DFT results

- K$_3$Cu(CN)$_4$ (R3c): r²SCAN electrons per atom (filled shells, N 2p) 3.7, band centre from the valence band top (filled shells, N 2p) -3.30 eV
- CsK$_2$Sb$_2$Br$_9$ (P-3m1): r²SCAN+rVV10 electrons per atom (filled shells, Cs 5p) 6.0, band centre from the valence band top (filled shells, Cs 5p) -7.96 eV, electrons per atom (filled shells, K 3p) 6.0, band centre from the valence band top (filled shells, K 3p) -13.94 eV, electrons per atom (filled shells, Sb 5s) 1.9, band centre from the valence band top (filled shells, Sb 5s) -8.08 eV
- BaSr$_8$ (C2/m): r²SCAN electrons per atom (filled shells, Ba 5p) 6.0, band centre from the Fermi level (filled shells, Ba 5p) -14.62 eV
- La$_8$CoRh$_2$ (C2/m): r²SCAN electrons per atom (filled shells, Rh 4d) 8.3, band centre from the Fermi level (filled shells, Rh 4d) -2.62 eV